Computed values

| crystal | symmetry | functional | average volume per atom [A^3/atom] |
|---|---|---|---|
| CuC4N3 | Ima2, no. 46 | DFT (r2SCAN) | 14.2 |
| Rb2I3Br | Cmcm | r2SCAN+rVV10 | 45.9 |